DFT results

Q: What does PBEsol give for GaPSZn (space group R3m, #160) (-1% isotropic strain within the (0001) plane)?
A: The cell length a is 3.780 Å, the unit cell dimension c is 18.84 Å, the ρ is 4.233 g/cm^3, the mean distance to the closest neighbouring atom is 2.323 Å, the shortest S–neighbor distance in the first coordination shell is 2.338 Å and the largest S–ligand distance in the first coordination shell is 2.342 Å.

Task: estimate the PBEsol result for Co3Fe (space group C2/m) (+2.4% biaxial strain in the (001) plane).
Answer: DOS within ~0.2 eV of EF 1.003 states/eV per atom, average Fermi velocity 2.867 10⁵ m/s, spin polarization P close to the Fermi level -65.13 %, maximum local spin moment 2.511 Bohr magnetons and mean in-plane normal stress in the tension-positive convention 5.820 GPa

Task: estimate the GW (G0W0 from PBE) result for cubic perovskite CdCsF3 (space group Pm-3m, #221).
Answer: computed energy gap 6.08 eV

Q: What does PBEsol give for AgAsClIn (space group P3m1, #156) (-2% isotropic strain within the (0001) plane)?
A: The softest optical mode frequency at q = 0 (negative if unstable) is 23.42 cm-1.

Q: What does rVV10 give for B2NP (space group P-3m1, #164) (remark: without LO-TO splitting)?
A: The highest optical phonon frequency at Γ is 701 cm-1.

Q: What does PBE+U give for Ca3CdCrO6 (space group R-3c, #167)?
A: The E_f is -2.62 eV/atom.

Task: estimate the MACE-MPA-0 (machine-learned potential) result for Ge2Ni3PtSi2 (space group Pm, #6).
Answer: softest optical mode frequency at q = 0 (negative if unstable) 94.19 cm-1

Task: estimate the PBE+D3(BJ) result for Ag2Li4SnZn (space group R3m, #160) (remark: doubtful: it includes the strain energy of another functional's geometry).
Answer: E_f -0.33 eV/atom

Task: estimate the SevenNet-l3i5+D3(BJ) (machine-learned potential) result for CSi3O8 (space group R3m).
Answer: E_f -2.19 eV/atom

Q: What does r2SCAN give for WTi3Si2Ge2 (space group Pm) (-3.6% biaxial strain in the (001) plane)?
A: The computed energy gap is 0.00 eV.

Task: estimate the PET-OMAD-S+D3(BJ) (machine-learned potential) result for Al2SeS (space group P-6m2) (remark: without LO-TO splitting).
Answer: highest optical phonon frequency at Γ 469 cm-1

Q: What does HSE06@PBE give for rock-salt CaO?
A: The computed lowest direct band-gap energy E_dir is 6.020 eV.
When CaO (Fm-3m) is measured, the smallest direct gap is 6.88 eV (NaCl structure, 2 K, at X).

Task: estimate the LDA result for Ge3SSe3Sn (space group Pm, #6) (at p = 2 GPa).
Answer: average volume per atom 21.6 Å^3/atom

Q: What does LDA give for PbSSnTe (space group Pmm2, #25) (+1% isotropic strain within the (001) plane)?
A: The largest S–ligand distance in the first coordination shell is 3.072 Å and the perpendicular strain ε⊥ along the (001) normal is -0.821 %.

Task: estimate the LDA result for Cd3S3SeZn (space group Pm, #6).
Answer: average volume per atom 23.1 Å^3/atom

Q: What does PBEsol give for Co3IrRh2 (space group Cm, #8)?
A: The DOS within ~0.2 eV of EF is 1.347 states/eV per atom, the spin polarization P close to the Fermi level is 8.82 % and the maximum local spin moment is 1.620 Bohr magnetons.

Task: estimate the rSCAN result for PtPd3Ge4 (space group Pm).
Answer: computed energy gap 0.00 eV

Task: estimate the r2SCAN result for Co3GeNb3Si2Sn (space group Pm, #6).
Answer: shortest Co–neighbor distance in the first coordination shell 2.202 Å and largest Co–ligand distance in the first coordination shell 2.605 Å

Q: What does PBEsol give for InO4ScZn (space group R3m, #160)?
A: The direction-averaged hole mass mh (harmonic mean) is 1.922 m0, the shear modulus (VRH average) is 53.22 GPa, the aggregate Young's modulus Y (VRH) is 143.4 GPa, the second-order elastic constant C11 is 248.6 GPa and the second-order elastic constant C12 is 155.6 GPa.

Q: What does PBEsol give for V2O3 (space group R-3m) (+1.6% biaxial strain in the (0001) plane)?
A: The perpendicular strain ε⊥ along the (0001) normal is -3.615 %.

Task: estimate the PBE result for ordered Hf0.5Zr0.5O2 (space group P-4m2, #115) (+1.6% isotropic strain within the (110) plane).
Answer: average volume per atom 11.7 Å^3/atom

Q: What does PBEsol give for GaInNSb (space group R3m, #160) (uniaxial strain ∥ [0001]: -2.4%, transverse dimensions constant)?
A: The DOS within ~0.2 eV of EF is 0.207 states/eV per atom and the uniaxial stress σ (positive in tension) is -3.403 GPa.

Q: What does r2SCAN give for CMoN3Ti3 (space group Amm2, #38) (-3% (001) biaxial strain, out-of-plane dimension fixed)?
A: The DOS within ~0.2 eV of EF is 0.295 states/eV per atom.

Q: What does LDA give for Cd3SeTe2 (space group P3m1, #156) (at p = 3 GPa)?
A: The volume change is -5.219 %.